Calculated properties

AlCl3/m-ZrO2(-111) adsorption system, fluorinated surface with 18.0 fluorine atoms/nm², non-dissociative adsorption, θ = 0.75 nm⁻² by r²SCAN+rVV10 (remark: the surface is metastable, as it has a lower form; a bond of the surface opens) → Bader charge on the adsorbate (net, positive for electron loss) 0.17 e, adsorption-induced change in vacuum level, ΔE_vac -0.10 eV
low-density non-crystalline InGaZnO4 (mass density 4.75 g/cm³), O atom (bonded to 2 In and 2 Zn; 3.82 Å from the defect) at an O vacancy holding two H (charge +2; as one H on metal and a hydroxyl; the missing O was bonded to 1 In, 1 Ga and 1 Zn; nearest metals Ga at 1.8 Å, In at 2.1 Å, Zn at 2.6 Å, Ga at 3.1 Å and Zn at 3.8 Å) by r2SCAN (remark: such values missed their lab check; a learned potential made the glass) → NQCC C_Q for ¹⁷O -3.64 MHz, η (EFG) 0.51
[Sb(SO4)(OH)(H2O)2] dissolved in water, seesaw, singlet, ligand bound by 1 sulfuryl O; ligand, in any protonation state: sulfate by B3LYP-D4/C-PCM with no outer waters → bond length from Sb to the ligand's sulfuryl O 2.142 Å, Sb–OH distance 1.976 angstrom, shortest Sb–OH2 bond length 2.201 angstrom, longest Sb–water bond distance 2.404 angstrom
O_i in a-Ga-Zn-O (Ga:Zn = 1:1), at a site where it rests at charge 0 as a peroxide ion, with O bonded to Zn at 2.02 Å, Ga at 2.04 Å, Zn at 2.25 Å, and O bonded to Zn at 1.99 Å, Zn at 2.02 Å, Fermi level at the conduction band minimum, against ½O2 by r2SCAN (remark: a learned potential made the glass; not checked against measurements, and a related check on crystals missed; a single hole may be bound too weakly; one site in one model) → energy of formation for charge state -1 -0.31 eV
gas-phase reaction SbH2(NHtBu) → SbH2(NH2) + Me2C=CH2 by r²SCAN-D4//PBE0-D3(BJ) (remark: not checked against measurements) → enthalpy of activation at 298 K (one step) 247.9 kJ mol⁻¹
V_O in a-In-Ga-Zn-O (In:Ga:Zn = 1:3:6), mean over samples, Fermi level at the conduction band minimum, against ½O2 by HISS (remark: a learned potential made the glass; not checked against measurements) → E_f + Em (lowest formation energy, long-range migration barrier), q = +2 5.24 eV
Cl-covered Si(001)-2×1, reaction P(SiH3)3(g) + Cl* → P(SiH3)2* + SiH3Cl(g) (exchange with a surface group; the two bonds swap partners) at a surface Ge atom next to Si, 2.36 nm² simulation cell by ωB97M-V//r²SCAN+rVV10 (remark: not checked against measurements; includes a rearrangement after desorption) → desorption energy of the gas-phase product -0.10 eV
Si, Te_Si-Au_Si associate, M_tot = 2 μ_B at q = +1, M_tot = 1 μ_B at q = 0 by HSE06 + one-dimensional multiphonon theory (remark: the spin is unsure; from an extrapolated curve; other routes probably dominate; such values missed their lab check badly, and real capture can be far faster) → direct multiphonon electron capture cross-section at 300 K, charge state +1 3.5e-22 cm², direct multiphonon electron capture cross-section at 450 K, charge state +1 1.9e-20 cm², direct multiphonon rate coefficient for electron capture at T = 300 K into the defect with initial charge q = +1 7.2e-15 cm³/s, thermal activation energy of σn near 300 K, electron capture at q = +1 0.28 eV
amorphous 1:1:2 indium-gallium-zinc oxide, Ga atom (neighbours O at 1.78, 1.87, 1.87 and 1.90 Å; nearest metal Ga at 2.81 Å), defect-free quenched configuration #1 by HSE06 ΔSCF on r²SCAN geometries (remark: not checked against measurements; a learned potential made the glass) → Ga 2p core-level shift (CLS) from the mean Ga binding energy in the pristine film -0.01 eV
the gas-phase reaction HfEt4 + HF → HfEt3F + C2H6 by r²SCAN-D4//PBE0-D3(BJ) → enthalpy change of the reaction at 298 K -251.4 kJ mol⁻¹
bare monoclinic HfO2(-111), C atom (bonded to 3 H and N; one of 4 alike) of intact adsorbed Hf(NEtMe)4, coverage 0.76 per nm² by r²SCAN+rVV10 → shortest C-H bond distance 1.09 angstrom, length of the longest carbon–hydrogen bond 1.10 angstrom, d(C–N) 1.47 angstrom, height along the surface normal, measured from the adsorbate-free slab's topmost heavy atom 1.7 angstrom
step in which adsorbed Ru(CH2CHCHCH2)(CO)3 and adsorbed O react to give adsorbed Ru(CH2CHCHCH)(CO)3 and adsorbed OH on Ru(0001) by r²SCAN+rVV10//rev-vdW-DF2 (remark: this method puts whole depositions too far uphill) → ΔE_rxn (species adsorbed separately) 0.45 eV
the gas-phase ion-pair formation e⁻ + CoClBr2 → CoClBr⁺ + Br⁻ + e⁻ by r²SCAN-D4//ωB97X-D3(BJ) (remark: not checked against measurements) → thermodynamic energy threshold E_thr at 0 K 8.47 eV
beta-Si3N4 in P63/m, interstitial C, net spin 1 μB at charge -1 and 0 μB at charge -2, in a metastable form at charge -2 by DD-r²SCAN → mass-weighted lattice relaxation ΔQ between the -1 and -2 charge states 4.54 amu^½ Å, maximum ionic displacement between the -1 and -2 charge states 0.68 angstrom
the gas-phase dissociation Ir(hfac)(C2H4)2 → Ir(C2H4)2 + hfac, hfac: hexafluoroacetylacetonato by PBE0-D3(BJ)//ωB97X-D3(BJ) (remark: not checked against measurements) → bond dissociation energy at 0 K 4.05 eV
HfN in Fm-3m, Au migration by the interstitial mechanism by PBEsol on r²SCAN geometries (remark: not checked against measurements) → migration energy for three-dimensional diffusion 2.58 eV, highest saddle-point energy along the Au diffusion path relative to bulk Au 13.15 eV, relative energy of the true interstitial configuration, referenced to the most stable configuration with the atom on a host site 2.51 eV, migration barrier for purely interstitial diffusion, without occupying a host lattice site 0.07 eV
substitutional iridium on an titanium site in a-TiSi, unweighted average over sites by RPBE on r²SCAN geometries (remark: not checked against measurements; a learned potential made the glass; some hops differ from the host atom's; sites were chosen for an easy hop of the host's atom) → solute–vacancy binding energy for an adjacent Ti vacancy (positive = attraction) -0.15 eV, Ea(vacancy hop) − Ea(Ti self-hop), from barrier difference minus vacancy binding 0.04 eV
dissociative electron attachment to gas-phase H2NCH2CH2NH2 forming NH2⁻ and NH2CH2CH2, parent molecule: ethylenediamine by CCSD(T)//ωB97X-D3(BJ) (remark: not checked against measurements) → thermodynamic energy threshold E_thr at 0 K 2.91 eV
TiSi2 in Fddd, point defect Hf_Ti by r2SCAN (remark: not checked against measurements) → Hf impurity formation energy, referenced to bulk Hf and bulk Ti 0.37 eV
cobalt-doped ZrO2 in the polar Pca2_1 phase, Co on 9.38% of cation sites with compensating V_O on 4.69% of O sites, zero pressure, one Zr29Co3O61 SQS by HSE06 (remark: not checked against measurements) → BH 197 GPa, G_VRH 86 GPa
perovskite SrTiO3 supercell of 8 formula units with 2 Ti replaced by Ta and 1 Sr removed, lowest-energy configuration found, zero stress, space group P2, pseudocubic axes a ≤ b ≤ c, single-domain response at 0 K and constant strain by r²SCAN+rVV10 with PBEsol's Born charges and ε∞ (remark: this method missed its lab check; the cell is polar, so this may be a frozen ferroelectric's response; omits the quantum motion that keeps real SrTiO3 non-polar) → lowest principal static dielectric constant 58.2, principal static dielectric constant ε2 (ε1 ≤ ε2 ≤ ε3) 245, ε_static (largest eigenvalue) 317
single Mo adatom on a 1.5% biaxially compressed Mo(110) surface by transition-state theory on PBEsol with r²SCAN+rVV10's prefactor (remark: not checked against measurements) → single-path hopping rate in the most favorable direction at 25 °C 200 s⁻¹, single-path hopping rate in the most favorable direction at 100 °C 20000 s⁻¹, single-path hopping rate in the most favorable direction at 250 °C 4e+06 s⁻¹, single-path hopping rate in the most favorable direction at 400 °C 7.4e+07 s⁻¹
TiC in Fm-3m, cleavage along the (311) plane, cleaved between atomic layers 0.65 Å apart, one surface C-terminated and the other Ti-terminated by r2SCAN (remark: r2SCAN probably overstates the clean faces' magnetism) → cleavage stress σ at an opening of 0.15 Å (unrelaxed) 27.1 GPa, cleavage stress σ at an opening of 0.3 Å (unrelaxed) 42.2 GPa, cleavage stress σ at an opening of 0.45 Å (unrelaxed) 49.4 GPa, cleavage stress σ at an opening of 0.6 Å (unrelaxed) 51.8 GPa, cleavage stress σ at an opening of 0.8 Å (unrelaxed) 50.4 GPa, cleavage stress σ at an opening of 1.05 Å (unrelaxed) 44.8 GPa
gas-phase dissociation WO2(OMe)⁻ → WO(OMe)⁻ + O by ωB97M-V//ωB97X-D3(BJ) (remark: not checked against measurements; a ground state's spin is unsure) → ΔE_diss(0 K) 7.72 eV
4H-SiC in P6_3mc, point defect Co_Si, 4H polytype, charge -2, spin 3/2, on the hexagonal site of Si, about C3v symmetry, nucleus: C with 3 Si at 1.82 Å and 1 Co at 2.03 Å, 2.03 Å from the atom with the most spin by r²SCAN on HSE06 geometries (remark: in a test radical the isotropic part was over 25% off the all-electron value) → isotropic ¹³C hyperfine coupling constant 3.94 MHz, b(¹³C) (where A∥ = a + 2b) 2.26 MHz
OH-terminated amorphous SiO2 (4.1 OH/nm²), reaction O-H* + (O)2GaEt* → (O)3Ga* + C2H6 (later ligand exchange; following O-H* + GaEt3 → O-GaEt2* + C2H6 and then O-H* + O-GaEt2* → (O)2GaEt* + C2H6; the grafted Ga is bonded to two O of the surface), 1.45 nm² simulation cell by ωB97M-V//r²SCAN+rVV10 with a CCSD(T) cluster correction (remark: not checked against measurements; may be largely strain; one patch of a glass that a learned potential made) → energy change of reaction, final state = separated products 1.01 eV, ΔE(ads. products), pre-desorption reaction energy 0.67 eV, desorption energy of the gas-phase product 0.34 eV
amorphous Al2O3 surface at a coverage of 7.2 OH per nm², surface O atom (bonded to H and Al, and to S of the adsorbate; 0.5 Å below the adsorbate-free surface's top heavy atom) beside adsorbed atomic S, coverage 0.90 × 10¹⁴ cm⁻² by r²SCAN on r²SCAN+rVV10 geometries (remark: one small patch, and a learned potential made the glass; the surface is metastable, as it has a lower form; at best metastable, as a reacted form is lower) → ground-state partial charge on O from Bader analysis -1.21 e, QTAIM charge of O in the presence of the core hole, including the hole's charge -0.79 e
the gas-phase dissociation CBr3I → CBr3 + I by B2GP-PLYP-D3(BJ)//ωB97X-D3(BJ) (remark: not checked against measurements) → bond dissociation energy at 0 K 1.69 eV
uncovered W(110) surface, reaction Ti(NMe2)4 → Ti(NMe2)3* + NMe2* (dissociative adsorption), 1.13 nm² simulation cell by RPBE//r²SCAN+rVV10 (remark: not checked against measurements) → adsorption energy prior to reaction, negative for binding -0.10 eV, energy change on going from the separated reactants to the product 0.16 eV, ΔE_rxn from the separated reactants to the product, at the most favourable site found -0.80 eV
ordered Hf0.5Zr0.5O2 in Pc, point defect H_i, polar orthorhombic phase, Hf and Zr in alternate (001) planes, charge 0, spin 1/2, about C1 symmetry, nucleus: O with 2 Hf at 2.12 to 2.27 Å and 2 Zr at 2.14 to 2.22 Å, 2.22 Å from the atom with the most spin by HSE06 (remark: this charge is never the stable one) → ¹⁷O principal hyperfine coupling constant (smallest in magnitude) -4.81 MHz, principal component of A(¹⁷O) with the second-largest magnitude -5.62 MHz, largest-magnitude principal value of the ¹⁷O hyperfine tensor -24.5 MHz, core contribution to the ¹⁷O Fermi contact term 4.16 MHz
gas-phase dissociative ionization e⁻ + InMe(iBu) → InMe⁺ + iBu + 2 e⁻ by PBE0-D3(BJ)//ωB97X-D3(BJ) (remark: not checked against measurements) → thermodynamic energy threshold E_thr at 0 K 8.26 eV
amorphous SiO2 with one OH group to six Si (modelled as Si36O75H6), reaction Si-OH + HF → Si-F + H2O of one molecule with one Si-OH bond, at one 1.62 Å bond picked for a low transition state, with the attacked Si bonded to 4 O, and the leaving O to 1 H and 1 Si at an angle of 118° to the bond by PBE0-D3(BJ) on r²SCAN+rVV10 geometries (remark: not checked against measurements; the glass is a bond-switching model) → pre-reactive complex energy relative to the separated reactants (free molecule and empty glass) -0.50 eV